r2SCAN run on hexagonal PdPtSi (space group P-62m), (10-11) surface plane finished: work function = 4.84 eV
r2SCAN run on triclinic Fe4Ni3 (space group P-1), (-211) surface plane finished: work function = 4.90 eV
r2SCAN run on RaNbO3 (space group Pm-3m), (310) surface finished: work function = 2.18 eV
r2SCAN run on orthorhombic NdNiGe3 (space group Cmmm), (101) surface plane, treated as non-magnetic finished: work function = 3.73 eV
r2SCAN run on tetragonal Co8Sn (space group I4/mmm), (211) surface plane finished: work function = 4.36 eV
r2SCAN run on tetragonal Cr3CN2 (space group P4/mmm), (001) surface plane finished: work function = 3.45 eV
r²SCAN+rVV10 run on rhombohedral HgIn (space group R-3m), (11-20) surface plane finished: work function = 4.07 eV
r²SCAN+rVV10 run on Ba4O3 (space group R-3m), (01-18) surface finished: work function = 2.59 eV
r2SCAN run on orthorhombic YMnC2 (space group Cmcm), (130) surface plane finished: work function = 3.46 eV
r2SCAN run on FeIr8 (space group I4/mmm), (301) surface finished: work function = 5.45 eV
r²SCAN+rVV10 run on orthorhombic Hf2Si3 (space group Pmmn), (010) surface plane finished: work function = 4.09 eV
r2SCAN run on Sr3AgHBrF3 (space group Pmmn), (001) surface finished: work function = 3.16 eV
r2SCAN run on monoclinic Tm5Pb3Ge (space group C2/m), (010) surface plane finished: work function = 4.73 eV
r2SCAN run on ScMg3Al4B16 (space group P6/mmm), (0001) surface finished: work function = 3.03 eV
r²SCAN+rVV10 run on BaBe8As2P4 (space group Immm), (017) surface finished: work function = 3.77 eV
r2SCAN run on tetragonal NbVZn4Ga2 (space group P4/mmm), (112) surface plane finished: work function = 4.62 eV
r2SCAN run on rhombohedral NaTa3Ir3CuSnGeSb2 (space group R3m), (11-20) surface plane finished: work function = 4.21 eV
r²SCAN+D4 run on alpha-zirconium (space group P63/mmc), (20-23) surface plane finished: work function = 3.56 eV [measured: Zr (P63/mmc): work function 4.1 eV (thermionic emission)]
r2SCAN run on orthorhombic Cu2Au (space group Cmmm), (131) surface plane finished: work function = 4.92 eV
PBEsol run on CrTaN2 (space group P63/mmc), (10-10) surface finished: work function = 4.73 eV
r2SCAN run on monoclinic CaY2S3 (space group C2/m), (131) surface plane finished: work function = 2.02 eV
r²SCAN+rVV10 run on orthorhombic HgSn8 (space group Pmm2), (100) surface plane finished: work function = 4.24 eV
r2SCAN run on orthorhombic TiVC2 (space group Pmmn), (102) surface plane finished: work function = 4.06 eV
r2SCAN run on hexagonal C40 titanium disilicide, (10-11) surface plane finished: work function = 4.64 eV [measured: TiSi2 (Fddd): work function 4 eV (approximate mid-value of reported values)]
r2SCAN run on La2YC2 (space group P-3m1), (0001) surface finished: work function = 3.34 eV
r2SCAN run on tetragonal Mo3Si4 (space group I4/mmm), (110) surface plane finished: work function = 4.33 eV
r2SCAN run on CdIn (space group I41/a), (321) surface finished: work function = 3.89 eV
r2SCAN run on monoclinic ordered Zr0.75Ti0.25N (space group C2/m), (31-1) surface plane finished: work function = 2.22 eV
r2SCAN run on orthorhombic Hf2NbAl (space group Cmcm), (110) surface plane finished: work function = 3.93 eV
r²SCAN+rVV10 run on Cs2RbO (space group P-3m1), (0001) surface finished: work function = 2.32 eV
PBEsol run on hexagonal La5CuBi3 (space group P63/mcm), (10-10) surface plane finished: work function = 3.54 eV
r2SCAN run on orthorhombic MgAgGa (space group Pnma), (210) surface plane finished: work function = 4.08 eV